tin(II) oxide, freestanding sheet, uniaxially strained in-plane by +2%, normal to a shortest lattice vector by rSCAN (remark: doubtful: it relaxed to a cell whose proportions differ from the given one's by over 8%) → average electron effective mass 0.53 m₀
Ru2TaTi in P4/mmm by PBE (remark: doubtful) → DOS within ~0.2 eV of EF 0.876 states/eV per atom